{"formula": "Ga4AlN5", "sg": "R3m", "xc": "PBEsol", "atomic volume [Å3/atom]": 11.2}